{"formula": "ordered CuAlSi0.5Ge0.5Se4", "sg": "C2", "xc": "r²SCAN", "mean Al-site bond distance (CN = 4) [Å]": 2.406}
{"formula": "Cu2HgAl2S5", "sg": "Cm", "xc": "r²SCAN", "mean Al-site bond distance (CN = 4) [Å]": 2.277}